Calculated properties

## monoclinic SnI2O6F2 in #4, two-dimensional crystal, 1 layer
optB88-vdW results
ionization potential: 8.05 eV

## Ti4Nb3Pt2 in P-3m1, neutral H interstitial, 36-atom cell
HSE results
density of states within about 0.4 eV of the Fermi level: 0.444 states/eV per atom